DFT results

crystal, case, functional, remark, reaction energy without zero-point or thermal corrections [eV], "thermodynamic driving force as ΔG of reaction at 200 °C, each gas at 1 bar [eV]", "thermodynamic driving force as ΔG of reaction at 300 °C, each gas at 1 bar [eV]", "thermodynamic driving force as ΔG of reaction at 400 °C, each gas at 1 bar [eV]"
reaction 13/6 [AlCl3]2(g) + ZrI4(g) + 13/2 H2(g) → ZrAl3(s) + 4/3 AlI3(g) + 13 HCl(g), -, optB88-vdW//rev-vdW-DF2, "this method missed its lab check, putting depositions too far uphill", 16.46, 13.08, 12.39, 11.72
reaction 2 Ni(PF3)4(g) + 3/2 [AlCl3]2(g) + 9/2 H2(g) → Ni2Al3(s) + 8 PF3(g) + 9 HCl(g), -, rev-vdW-DF2, "this method missed its lab check, putting depositions too far uphill", 11.59, 4.35, 2.95, 1.58
"1:2 reaction of gaseous Ti(C6H6)2 and SiH3CH3 yielding one formula unit of solid TiSi2 plus C6H6(g), 4 C2H2(g) and 5 H2(g)", -, RPBE//rev-vdW-DF2, "this method missed its lab check, putting depositions too far uphill", 8.49, 3.20, 2.26, 1.30
reaction 3 Ni(dmap)2(g) + 1/2 [AlCl3]2(g) + 3/2 H2(g) → Ni3Al(s) + 3 Hdmap(g) + 3 CH3N(CH3)CH2C(CH3)O(g) + 3 HCl(g), "Hdmap: 1-dimethylamino-2-propanol, dmap: 1-dimethylamino-2-propoxide", rev-vdW-DF2, "this method missed its lab check, putting depositions too far uphill", 2.23, -2.27, -3.15, -4.02
reaction Pt(MeCp)(CH3)3(g) + 3/8 CH3OH(g) → Pt(s) + cyclo[C(CH2)CHCHCHCH](g) + 3/2 C2H2(g) + 3/8 CO(g) + 17/4 H2(g), -, rev-vdW-DF2, "this method missed its lab check, putting depositions too far uphill", 5.40, 0.90, 0.17, -0.58
reaction 19 TaN(s) + Ta(N(CH3)2)5(g) → 4 Ta5N6(s) + 5/2 C(s) + 15/2 CH4(g), -, RPBE//rev-vdW-DF2, "this method missed its lab check, putting depositions too far uphill", -7.73, -12.85, -13.75, -14.63
"deposition reaction HfCl4 + Si3H8 → HfSi + 2 SiCl2 + 4 H2 (solid HfSi, all other species gaseous)", -, rev-vdW-DF2, "this method missed its lab check, putting depositions too far uphill", 3.17, 0.77, 0.32, -0.13
reaction Ti(N(CH3)2)4(g) + SiH3CH3(g) → TiSi(s) + 4 CH3NCH2(g) + 3 H2(g) + CH4(g), -, rev-vdW-DF2, "this method missed its lab check, putting depositions too far uphill", 4.62, 0.16, -0.63, -1.42